Calculated properties

Calculations on a Hf atom (bonded to 4 O, and to 2 O of the surface) of intact adsorbed Hf(OiPr)4 on hydroxylated monoclinic HfO2(-111) surface (2.3 terminal OH/nm², 2.3 bridging OH/nm²) (at a coverage of 0.57/nm²) with HSE06 ΔSCF on r2SCAN+rVV10 geometries (remark: its lab check passed, but had no case like this; less sure for a transition metal in a compound) yield a hafnium 4f7/2 core-electron binding energy shift (ΔCEBE) from the same level in the substrate of -0.21 eV.